crystal  symmetry  system  theory  remark  WF [eV]  measured
Y3Cu  P4/mmm  (110) surface, 12.2 Å film  SOGGA  -  2.9  -
BaIn₄Ge₂(0 0 1) surface  #136  6.7 Å thick  HSE  -  3.9  -
Nb  -  (111)-oriented film, ~11 Å thick, outermost Nb replaced by W  GGA-PBEsol  -  5.0  -
ScAuAg(1 1 0) surface  #107  12.4 Å thick  r²SCAN+SOC  -  4.2  -
B27 TiSi(1 1 0) surface  -  9.5 Å thick  r²SCAN  -  4.0  -
InAlAsSb(1 0 0) surface  #59  17.5 Å thick  HISS  -  4.2  -
SrRh2O6  P-31m  (11-20) surface, 7.8 Å film  r²SCAN  -  5.8  -
TaSi₂C₃(0 1 0) surface  #36  8.5 Å thick  GGA-PBEsol  -  4.3  -
ScCu4P2  R-3m  (11-20) surface, 3.9 Å film  GGA-PBEsol  -  4.5  -
LaIrPtSi2  P4/nmm  (100) surface, 4.2 Å film  mBEEF  -  4.1  -
Mg5In2Sn2  C2/m  (001) surface, 18.5 Å film  r²SCAN+SOC  -  3.7  -
Sc2TaNbGe2  P-4m2  (001) surface, 14.7 Å film  r²SCAN+SOC  -  2.6  -
Y₂RuFe₃(101̄0) surface  #194  13.1 Å thick  HSE  doubtful  2.8  -
CeRuSn  C2/m  (001) surface, 19.2 Å film  GGA-PBEsol  -  4.2  -
Ru(1 1 0) surface  #225  8.0 Å thick  r²SCAN  -  4.3  Ru (hcp, P63/mmc): work function = 4.52 eV (photoelectric)
HfVO4  -  (001) film, about 10 Å thick ({110} on the underlying tetragonal axes), with Se for the outermost O  HISS  doubtful: this k-mesh is coarse for a metal  6.6  -